DFT results

| crystal | symmetry | theory | E_form [eV atom⁻¹] |
|---|---|---|---|
| CoMnPN3 | Cc | r²SCAN+rVV10 | -0.5 |
| IrSi2 | Fm-3m | GGA-PBE | -0.5 |
| bcc Li | - | r²SCAN | 0.0 |
| CsRbSi2 | C2/c | r²SCAN | -0.1 |
| Na2H(OH) | Pma2 | GGA-PBE | -0.8 |
| TeClF5 | Cc | r²SCAN+D4 | -1.9 |
| AlWO4 | P-1 | HSE | -2.5 |
| HfGeCl8 | P-1 | HSEsol | -1.5 |